Simulation summary

According to PBE, SrCaZr2O6 (P4/mmm) (remark: doubtful) has an orientationally averaged effective hole mass (harmonic average) of 1.287 mₑ.